Within r2SCAN+rVV10, Nd3CuGeSe7 in P63 (remark: 4f levels left out) is found to have a gap slope with pressure of -12.6 meV/GPa, a calculated gap slope with log volume of 0.78 eV, a calculated least direct gap slope with log volume of 0.73 eV and a hydrostatic bulk modulus of 62.2 GPa.

Within r2SCAN+rVV10, C12H11N3O2 in P-1, No. 2 is found to have a gap slope with pressure of -53.5 meV/GPa, a calculated gap slope with log volume of 0.59 eV, a calculated least direct gap slope with log volume of 0.68 eV and a hydrostatic bulk modulus of 11.1 GPa.

Within r²SCAN, orthorhombic LiCuVO4 is found to have a gap slope with pressure of -63.4 meV/GPa, a calculated gap slope with log volume of 5.79 eV, a calculated least direct gap slope with log volume of 5.04 eV, a log moment slope with log volume of 0.04 and a hydrostatic bulk modulus of 91.4 GPa.

Within r²SCAN, sulvanite Cu3NbS4 is found to have a gap slope with pressure of -1.9 meV/GPa, a calculated gap slope with log volume of 0.08 eV, a calculated least direct gap slope with log volume of -0.05 eV and a hydrostatic bulk modulus of 43.1 GPa.

Within r²SCAN, IrPS in P2_13, No. 198 is found to have a gap slope with pressure of -12.5 meV/GPa, a calculated gap slope with log volume of 2.55 eV, a calculated least direct gap slope with log volume of -2.24 eV and a hydrostatic bulk modulus of 205 GPa.

Within r²SCAN, CuIn2PS2 in I-4m2, No. 119 is found to have a gap slope with pressure of 44.6 meV/GPa, a calculated gap slope with log volume of -3.17 eV, a calculated least direct gap slope with log volume of -3.17 eV and a hydrostatic bulk modulus of 71.1 GPa.

Cu2In2Se3S in C2 was studied in r²SCAN, where its gap slope with pressure equals 37.9 meV/GPa, its calculated gap slope with log volume equals -2.43 eV, its calculated least direct gap slope with log volume equals -2.43 eV and its hydrostatic bulk modulus equals 64.1 GPa.

Within r2SCAN+rVV10, BaHgSnS4 in Ama2, No. 40 is found to have a gap slope with pressure of 22.8 meV/GPa, a calculated gap slope with log volume of -0.82 eV, a calculated least direct gap slope with log volume of -0.99 eV and a hydrostatic bulk modulus of 35.8 GPa.

La4N2S3 in C2/c, No. 15 was studied in r²SCAN, where its gap slope with pressure equals -20.2 meV/GPa, its calculated gap slope with log volume equals 1.37 eV, its calculated least direct gap slope with log volume equals 1.29 eV and its hydrostatic bulk modulus equals 67.9 GPa.

Within r²SCAN, A-type Pr2O3 in P-3m1, No. 164 (remark: 4f levels left out) is found to have a gap slope with pressure of 12.9 meV/GPa, a calculated gap slope with log volume of -1.61 eV, a calculated least direct gap slope with log volume of -0.03 eV and a hydrostatic bulk modulus of 125 GPa.

Within r2SCAN+rVV10, beta-ThCl4 is found to have a gap slope with pressure of 5.0 meV/GPa, a calculated gap slope with log volume of -0.19 eV, a calculated least direct gap slope with log volume of -0.33 eV and a hydrostatic bulk modulus of 37.1 GPa.

RbPtPaS3 in Cmcm was studied in r2SCAN+rVV10, where its gap slope with pressure equals 9.5 meV/GPa, its calculated gap slope with log volume equals -0.40 eV, its calculated least direct gap slope with log volume equals -0.17 eV and its hydrostatic bulk modulus equals 42.0 GPa.

Within r²SCAN, BeGeN2 in Pna2_1, No. 33 is found to have a gap slope with pressure of 31.0 meV/GPa, a calculated gap slope with log volume of -6.47 eV, a calculated least direct gap slope with log volume of -6.47 eV and a hydrostatic bulk modulus of 209 GPa.

Within r2SCAN+rVV10, Y2Te3 in C2/m, No. 12 is found to have a gap slope with pressure of -112 meV/GPa, a calculated gap slope with log volume of 4.11 eV and a hydrostatic bulk modulus of 36.7 GPa.

Within r2SCAN+rVV10, CaS2O6 in R3 is found to have a gap slope with pressure of -29.7 meV/GPa, a calculated gap slope with log volume of 0.34 eV, a calculated least direct gap slope with log volume of 0.03 eV and a hydrostatic bulk modulus of 11.4 GPa.

Mg6ZnCoO8 in P4/mmm, No. 123 was studied in r2SCAN+U, where its gap slope with pressure equals -9.1 meV/GPa, its calculated gap slope with log volume equals 1.57 eV, its log moment slope with log volume equals 0.07 and its hydrostatic bulk modulus equals 173 GPa.

Within r2SCAN+U, Ta3Mo(PO4)6 in R3, No. 146 is found to have a gap slope with pressure of 20.0 meV/GPa, a calculated gap slope with log volume of -1.25 eV, a calculated least direct gap slope with log volume of -1.20 eV, a log moment slope with log volume of -0.02 and a hydrostatic bulk modulus of 62.6 GPa.

Within r²SCAN, Ca3MgO4 in P4/mmm, No. 123 is found to have a gap slope with pressure of -5.6 meV/GPa, a calculated gap slope with log volume of 0.69 eV, a calculated least direct gap slope with log volume of 0.69 eV and a hydrostatic bulk modulus of 122 GPa.

KTi2F7 in P2/m was studied in r2SCAN+U, where its gap slope with pressure equals -20.9 meV/GPa, its calculated gap slope with log volume equals 1.70 eV, its calculated least direct gap slope with log volume equals 1.87 eV, its log moment slope with log volume equals 0.08 and its hydrostatic bulk modulus equals 81.6 GPa.

Within r²SCAN, BaZn2Ti2O7 in Imm2 is found to have a gap slope with pressure of 10.9 meV/GPa, a calculated gap slope with log volume of -0.94 eV and a hydrostatic bulk modulus of 85.9 GPa.

CaSnTeO6 in P-31c, No. 163 was studied in r²SCAN, where its gap slope with pressure equals 40.0 meV/GPa, its calculated gap slope with log volume equals -3.80 eV, its calculated least direct gap slope with log volume equals -4.04 eV and its hydrostatic bulk modulus equals 95.0 GPa.

ordered Hf0.75Zr0.25Se2 in R-3m, No. 166 was studied in r2SCAN+rVV10, where its gap slope with pressure equals -118 meV/GPa, its calculated gap slope with log volume equals 3.18 eV, its calculated least direct gap slope with log volume equals 3.18 eV and its hydrostatic bulk modulus equals 26.9 GPa.

Within r²SCAN, monoclinic GdAl3(BO3)4 in C2, No. 5 is found to have a gap slope with pressure of 32.8 meV/GPa, a calculated gap slope with log volume of -6.34 eV, a calculated least direct gap slope with log volume of -6.20 eV, a log moment slope with log volume of 0.01 and a hydrostatic bulk modulus of 193 GPa.

C16H17N in P2_1, No. 4 was studied in r2SCAN+rVV10, where its gap slope with pressure equals -133 meV/GPa, its calculated gap slope with log volume equals 1.31 eV, its calculated least direct gap slope with log volume equals 1.31 eV and its hydrostatic bulk modulus equals 9.8 GPa.